First-principles data

## a free-standing (011) film of 8 cation layers cut from polar orthorhombic (Pca21) HfO2, polar axis c, with 1 × (O replaced by N on the positive face and O replaced by F on the negative face) per 37 Å² cell
r2SCAN+rVV10 results
remark: not checked against measurements
average bond length of 2-fold coordinated F at the negative polar surface: 2.19 Å
Bader charge averaged over F atoms bound to 2 cations on the face with negative polarization charge: -0.78 e
average bond length of 2-fold coordinated O at the negative polar surface: 2.02 Å
Bader charge averaged over O atoms bound to 2 cations on the face with negative polarization charge: -1.27 e
average bond length of 3-fold coordinated O at the negative polar surface: 2.11 Å
Bader charge averaged over O atoms bound to 3 cations on the face with negative polarization charge: -1.31 e

## free-standing (110) slab of tetragonal (P42/nmc) ZrO2 with 6 cation layers, indexed on a 3.6 × 3.6 × 5.2 Å cell, with 1 × (O replaced by 2 F) on each face per 26 Å² cell
r2SCAN+rVV10 results
remark: not checked against measurements; it may have no barrier to the lower form; only metastable
average bond length of 2-fold coordinated F at the surface with the lower vacuum level: 2.15 Å
mean Bader (AIM) charge per F atom bonded to 2 cations at the face whose vacuum level lies lower: -0.76 e
average bond length of 2-fold coordinated O at the surface with the lower vacuum level: 1.97 Å
mean Bader (AIM) charge per O atom bonded to 2 cations at the face whose vacuum level lies lower: -1.18 e
average bond length of 3-fold coordinated O at the surface with the lower vacuum level: 2.18 Å
mean Bader (AIM) charge per O atom bonded to 3 cations at the face whose vacuum level lies lower: -1.37 e

## a free-standing (001) film of 8 cation layers cut from polar orthorhombic (Pca21) Hf0.5Zr0.5O2, polar axis c, Hf and Zr in alternate planes, with 2 × (O replaced by 2 F) on each face per 26 Å² cell, faces named by its polarization as cut
r2SCAN+rVV10 results
remark: not checked against measurements; the film left that phase as it relaxed, and what it became depends on the search
mean d(M–F_2c) at the P⁺ surface: 2.11 Å
average net atomic charge (Bader) of fluorine with 2 cation neighbors at the polarization's positive face: -0.75 e
mean d(M–O_3c) at the P⁺ surface: 2.07 Å
average net atomic charge (Bader) of oxygen with 3 cation neighbors at the polarization's positive face: -1.29 e